gaseous Ga(NH2), name: amidogallium by ωB97X-D3(BJ) -> zero-point vibrational energy 0.634 eV